Calculated properties

Formula; Space group; System; Method; Vacuum work function [eV]
La2Rh3Ga; R-3m; (10-11) surface; r2SCAN+rVV10; 2.91
Sr-Al compound Sr5Al9; R-3m; (0001) surface; PBE; 2.53
(0001)-oriented Hf2CS MAX phase surface; P63/mmc; -; r2SCAN+rVV10; 5.25
UScSi (uranium scandium silicide); P4/nmm; (001) surface; r2SCAN; 3.16
Au-Ga compound AuGa2; Fm-3m; (111) surface; PBE; 4.16
Pt-Be compound Pt2Be; Fm-3m; (100) surface, same orientation, cut at a different position; PBE; 5.04
(111)-oriented AuCu3-type YIn3 surface; Pm-3m; -; r2SCAN+rVV10; 4.08
LiPdH (lithium palladium hydride); P4/mmm; (100) surface; r2SCAN; 2.97
ThOs2Si2 (thorium osmium silicide); I4/mmm; (001) surface, same orientation, cut at a different position; r2SCAN; 2.41
NiGe2 (nickel germanide); Fm-3m; (331) surface, NSP calculation; r2SCAN+rVV10; 4.70
Pt-Be compound PtBe; P63/mmc; (0001) surface; PBE; 4.99
Ba2CuNiN2 (barium copper nickel nitride); Pmmm; (010) surface, NSP calculation; r2SCAN; 2.02